r2SCAN+rVV10 run on Pb2Li2S3 (space group C2/m), (20-1) surface plane finished: γ_surf = 0.3 J/m2
r2SCAN+rVV10 run on AlPd6 (space group R-3m), (10-17) surface plane finished: γ_surf = 1.8 J/m2
r2SCAN+rVV10 run on SnTi12Pb7O32 (space group Cm), (001) surface plane finished: γ_surf = 0.2 J/m2
r2SCAN+rVV10 run on CaIn2S4 (calcium indium sulfide) (space group Pnma), (101) surface plane (remark: perhaps lowered by a distortion) finished: γ_surf = 0.8 J/m2
r²SCAN run on SnGa2Au2 (space group P63/mmc), (10-10) surface plane finished: γ_surf = 0.7 J/m2
r²SCAN run on Bi3Ca5O (space group I4/mcm), (101) surface plane finished: γ_surf = 0.6 J/m2
r2SCAN+rVV10 run on GeAs4S8 (space group F-43m), (210) surface finished: γ_surf = 0.2 J/m2
r2SCAN+rVV10 run on K4SrI6 (space group R-3c), (11-20) surface finished: γ_surf = 0.2 J/m2
r²SCAN run on Ag16Cu8OsO32P7 (space group P1), (012) surface plane (remark: perhaps lowered by a distortion) finished: γ_surf = 0.5 J/m2
r²SCAN run on PrOS (space group Cmce), (310) surface plane finished: γ_surf = 0.9 J/m2
r²SCAN run on Ga2Au (space group Fm-3m), (100) surface plane finished: γ_surf = 0.9 J/m2
r²SCAN run on Ba6Si2O (space group P21/c), (010) surface plane finished: γ_surf = 0.3 J/m2
r²SCAN run on Co4UB (space group P6/mmm), (11-23) surface plane finished: γ_surf = 2.3 J/m2
r2SCAN+rVV10 run on AlInCu2Se2S2 (space group P1), (100) surface plane finished: γ_surf = 0.6 J/m2
r²SCAN run on ScMn2O5 (space group Cmcm), (110) surface plane finished: γ_surf = 0.7 J/m2
r²SCAN run on Cu16Cd7BeSi8S32 (space group Cm), (100) surface finished: γ_surf = 0.2 J/m2
r2SCAN+rVV10 run on In2SeS (space group P3m1), (10-14) surface plane (remark: perhaps lowered by a distortion) finished: γ_surf = 0.2 J/m2
r²SCAN run on SnZnK2Te4 (space group I-42m), (211) surface plane finished: γ_surf = 0.3 J/m2
r²SCAN run on Rh3NiCe2 (space group R-3m), (11-20) surface plane finished: γ_surf = 1.5 J/m2
r²SCAN run on hcp yttrium (space group P63/mmc), (0001) surface plane finished: γ_surf = 1.1 J/m2
r²SCAN run on AuGe15Te8Se8 (space group P1), (-311) surface plane finished: γ_surf = 0.2 J/m2
r²SCAN run on Pb5Co3Si (space group C2/m), (110) surface plane finished: γ_surf = 0.6 J/m2
r2SCAN+rVV10 run on Sn5S7 (space group C2/m), (001) surface plane finished: γ_surf = 0.2 J/m2
r²SCAN run on In2Pd2La (space group P21/m), (012) surface plane finished: γ_surf = 1.1 J/m2
r²SCAN run on Sr16Si7O32N (space group P1), (001) surface plane (remark: perhaps lowered by a distortion) finished: γ_surf = 1.0 J/m2
r²SCAN run on VTiI6 (space group P-31m), (11-20) surface plane finished: γ_surf = 0.0 J/m2
r²SCAN run on SnNa3 (space group I4/mmm), (100) surface plane finished: γ_surf = 0.4 J/m2
r²SCAN run on RuCu2Zn5 (space group I4/mmm), (101) surface finished: γ_surf = 1.4 J/m2
r2SCAN+rVV10 run on olivine-type calcium thiosilicate, (010) surface plane finished: γ_surf = 0.8 J/m2
r2SCAN+U run on CaScTi(PO4)3 (space group R3c), (01-15) surface (remark: perhaps lowered by a distortion) finished: γ_surf = 1.0 J/m2
r2SCAN+rVV10 run on GaY3C (space group Pm-3m), (221) surface plane finished: γ_surf = 1.6 J/m2
r²SCAN run on Sr2ZnWO6 (space group P21/c), (010) surface finished: γ_surf = 1.0 J/m2